Computed values

Task: estimate the r²SCAN+D3(BJ)+SOC result for the (110) surface of ScZr2Zn3 [P4/mmm] (9.3 Å film).
Answer: electron work function 4.02 eV

Q: What does GGA-PBEsol give for the (100) face of tetragonal Mn2B [I4/mcm, #140] (10.0 Å thick) (remark: doubtful)?
A: The electron work function is 3.72 eV.

Task: estimate the GGA-PBEsol result for a (110) film of Ta3MnRu2 (ca. 9 Å thick, outermost manganese exchanged for titanium).
Answer: electron work function 4.52 eV

Q: What does HISS give for a (010) film of MgOsO4 (~13 Å thick ({110} of the parent tetragonal lattice), outermost O replaced by Se) (remark: doubtful: this k-mesh is coarse for a metal)?
A: The electron work function is 5.80 eV.

Task: estimate the r²SCAN result for the (010) face of orthorhombic V5Co [Cmmm, #65] (6.1 Å thick).
Answer: electron work function 4.89 eV

Q: What does rev-vdW-DF2 give for the (001) face of orthorhombic Rh2B [Pnnm, #58] (4.7 Å thick)?
A: The electron work function is 5.36 eV.

Task: estimate the rMS-RPBEl result for a (110) film of CaP3 (ca. 11 Å thick, outermost phosphorus exchanged for arsenic).
Answer: electron work function 3.89 eV

Q: What does TM give for a substitutional chlorine impurity at the sulfur site (ClS) (next to 2 Hf and 1 Zr) in a sheet of HfZrTiS6 (8.33% Cl doping) (remark: doubtful)?
A: The electron work function is 5.25 eV.

Q: What does r²SCAN+SOC give for the (100) face of tetragonal BaZn2AlGe [I4mm, #107] (13.3 Å thick)?
A: The electron work function is 3.28 eV.

Task: estimate the WC result for the (10-10) surface of ZrNiAuAl [P-3m1] (3.7 Å film).
Answer: electron work function 3.58 eV

Task: estimate the vdW-DF3-opt2 result for the (001) face of orthorhombic V11Mo [Immm, #71] (12.6 Å thick).
Answer: electron work function 4.94 eV

Task: estimate the GGA-PBEsol result for a (101) film of Ti2WSi2 (slab thickness of about 11 Å, indexed in the ordered cell, Ti atoms nearest the surface replaced with Zr).
Answer: electron work function 3.69 eV